First-principles data

| crystal | system | theory | remark | energy of reaction with all species adsorbed separately [eV] |
|---|---|---|---|---|
| the reaction cyclo[CCHCHCHCHCH]* → cyclo[CCCHCHCHCH]* + H* on Rh(100) | - | optB88-vdW//rev-vdW-DF2 | not checked against measurements | -0.08 |
| formation of Al(CH3CH(CH2)CH3)2Cl* and RuCl3* from Al(CH3CH(CH2)CH3)2* and RuCl4* on the Al/Ru termination of RuAl(110) | - | RPBE//rev-vdW-DF2 | this method puts whole depositions too far uphill | 0.38 |
| NH3* dissociation to NH2* + H* on CH2CHCH2/Ir(211) with 1.8 CH2CHCH2 species/nm² | 1.09 nm² cell | optB88-vdW//rev-vdW-DF2 | not checked against measurements | -0.67 |
| AlHI2* → AlI2* + H* on the Al-terminated D0₂₃ ZrAl3(110) surface | - | r²SCAN+rVV10//rev-vdW-DF2 | this method puts whole depositions too far uphill | 0.19 |